First-principles data

| Formula | Space group | Case | Functional | Remark | Static dielectric constant κ | observed |
|---|---|---|---|---|---|---|
| MgSiPAs | Cc, no. 9 | - | r2SCAN+D4 | - | 10.4 | - |
| Ta₂O₅ | Cmmm, no. 65 | shear strain of +1.5% between the [001] and [100] directions | r2SCAN meta-GGA | doubtful: two programs disagree under PBEsol | 255.6 | unstrained Ta2O5 (phase not stated): static permittivity 25 (298 K, approximate) |
| ScFrO₂ | P6₃/mmc, no. 194 | - | r2SCAN meta-GGA | - | 33.0 | - |
| Be3Zn3S5Se | P3m1 | +1% biaxial strain in the (0001) plane | r2SCAN meta-GGA | - | 8.3 | - |
| RbCsGeF₄Br₂ | I4̄m2, no. 119 | - | DFT (PBEsol) | - | 5.1 | - |
| PbGe2Te3 | Cm | -1% biaxial strain in the (001) plane | r2SCAN meta-GGA | doubtful | 47.1 | - |
| Ag₂Sr₂AsPO₈ | Amm2, no. 38 | +1% axial strain in the [010] direction | r2SCAN meta-GGA | - | 10.0 | - |
| AgYO₂ | P6₃/mmc, no. 194 | - | r2SCAN meta-GGA | - | 9.9 | - |
| Zn₃S₂Te | Imm2, no. 44 | - | DFT (PBEsol) | doubtful | 10.3 | - |
| TiSn2O6 | P-31m | on the lattice of ZrSn2O6 | DFT (PBEsol) | - | 382.7 | - |
| Ga₂ZnSTe₂Se | P1, no. 1 | (100) in-plane biaxial strain of +1.6%, no out-of-plane cell relaxation | r2SCAN meta-GGA | - | 10.9 | - |
| 3R beta-CuCNS | R3m, no. 160 | +1% axial strain in the [112̄0] direction | r2SCAN meta-GGA | - | 5.3 | - |